Calculated properties

Task: estimate the MACE-MPA-0 (machine-learned potential) result for trigonal ZnMgO2 (P3m1, #156) (P3m1 configuration, 17% heteroatomic pairs).
Answer: total energy with respect to the P3m1 configuration with 33% unlike-atom pairs 1.648 meV per atom

Task: estimate the GGA-PBEsol result for trigonal AlGaN2 (P3m1, #156) (P3m1 configuration, 50% heteroatomic pairs).
Answer: total energy with respect to the P3m1 configuration with 33% unlike-atom pairs 1.205 meV per atom